First-principles data

HfZr<sub>2</sub>Ni<sub>3</sub>Al<sub>3</sub> (Amm2) by GGA-PBEsol → longest distance from Al to its first shell of neighbours 2.990 Å
Sc<sub>4</sub>InAl<sub>3</sub>N<sub>8</sub> (C2/m), ε_[100] = +1%, uniaxial by GGA-PBE → longest distance from Al to its first shell of neighbours 2.370 Å, mean transverse strain -0.237 %
Hf<sub>2</sub>CuAl<sub>3</sub> (Cm), -3% isotropic strain within the (001) plane by GGA-PBEsol → longest distance from Al to its first shell of neighbours 2.948 Å, strain normal to the (001) plane 2.418 %
AlB<sub>3</sub>N<sub>4</sub> (Imm2), at 1 gigapascals by r²SCAN+D3(BJ) → longest distance from Al to its first shell of neighbours 1.685 Å, change in volume -2.986 %
indium gallium aluminum arsenide InGaAl₅As₇ (Cm, monoclinic), under uniaxial strain of -1% in the [010] direction by GGA-PBE → longest distance from Al to its first shell of neighbours 2.501 Å, mean transverse strain 0.242 %
YAlO<sub>3</sub> (yttrium orthoaluminate) (Imma), ε_[100] = -1.5%, uniaxial by r²SCAN → longest distance from Al to its first shell of neighbours 1.916 Å, mean transverse strain 0.316 %
InGaAl₂SbAs₃ (No. 6), P = 2 GPa by GGA-PBEsol → longest distance from Al to its first shell of neighbours 2.574 Å, change in volume -2.998 %
Ga<sub>2</sub>Al<sub>2</sub>N<sub>3</sub>As (Cm), +2% isotropic strain within the (010) plane by LDA → longest distance from Al to its first shell of neighbours 2.142 Å, strain normal to the (010) plane -1.579 %
GaAlS<sub>3</sub> (Cc), -1.5% isotropic strain within the (001) plane by r²SCAN → longest distance from Al to its first shell of neighbours 2.303 Å, strain normal to the (001) plane 0.533 %
InAl<sub>2</sub>P<sub>3</sub> (Cmc2<sub>1</sub>), -0.75% isotropic strain within the (001) plane by GGA-PBE → longest distance from Al to its first shell of neighbours 2.394 Å, strain normal to the (001) plane 0.368 %
In<sub>3</sub>Ga<sub>2</sub>AlP<sub>6</sub> (Cm), +2.25% isotropic strain within the (001) plane by LDA → longest distance from Al to its first shell of neighbours 2.437 Å, strain normal to the (001) plane -2.187 %
Ga<sub>3</sub>AlP<sub>4</sub> (Amm2), -0.75% isotropic strain within the (001) plane by GGA-PBEsol → longest distance from Al to its first shell of neighbours 2.355 Å, strain normal to the (001) plane 0.704 %
InAlPSb (Pmm2), -1.2% uniaxial strain along [001] by GGA-PBEsol → longest distance from Al to its first shell of neighbours 2.631 Å, mean transverse strain 0.413 %
AlCu (P2<sub>1</sub>/m), -1% isotropic strain within the (010) plane by GGA-PBEsol → longest distance from Al to its first shell of neighbours 2.924 Å, strain normal to the (010) plane 0.729 %
YInGa<sub>2</sub>Al<sub>2</sub>P<sub>6</sub> (Cm), -2.4% isotropic strain within the (010) plane by GGA-PBEsol → longest distance from Al to its first shell of neighbours 2.429 Å, strain normal to the (010) plane 2.045 %
Ga<sub>2</sub>Al<sub>2</sub>SnO<sub>8</sub> (C2/m), +2% isotropic strain within the (001) plane by GGA-PBEsol → longest distance from Al to its first shell of neighbours 2.063 Å, strain normal to the (001) plane -1.216 %
AgCuAl<sub>3</sub> (P2/m), ε_[100] = +0.5%, uniaxial by GGA-PBEsol → longest distance from Al to its first shell of neighbours 3.012 Å, mean transverse strain -0.138 %
Al<sub>4</sub>P<sub>2</sub>AsSb (Pmm2) by GGA-PBEsol → longest distance from Al to its first shell of neighbours 2.619 Å
Ga<sub>3</sub>AlN<sub>4</sub> (Amm2), ε_[010] = +1%, uniaxial by GGA-PBEsol → longest distance from Al to its first shell of neighbours 1.907 Å, mean transverse strain -0.258 %
Ga<sub>3</sub>Al<sub>5</sub>N<sub>8</sub> (Cm), -1.5% isotropic strain within the (001) plane by GGA-PBEsol → longest distance from Al to its first shell of neighbours 1.899 Å, strain normal to the (001) plane 1.025 %
Al4GeSiS10 (Pmn21), -0.8% biaxial strain in the (001) plane by GGA-PBE → longest distance from Al to its first shell of neighbours 2.578 Å, strain normal to the (001) plane 0.549 %
In<sub>2</sub>Al<sub>3</sub>P<sub>2</sub>As<sub>3</sub> (Cm), ε_[001] = +0.8%, uniaxial by GGA-PBE → longest distance from Al to its first shell of neighbours 2.497 Å, mean transverse strain -0.164 %
Ni<sub>2</sub>AlAs (Pmc2<sub>1</sub>), -1% isotropic strain within the (010) plane by GGA-PBE → longest distance from Al to its first shell of neighbours 2.537 Å, strain normal to the (010) plane 1.366 %
CoNiCuAl<sub>3</sub> (Pm), -0.75% isotropic strain within the (010) plane by GGA-PBEsol → longest distance from Al to its first shell of neighbours 3.039 Å, strain normal to the (010) plane 0.993 %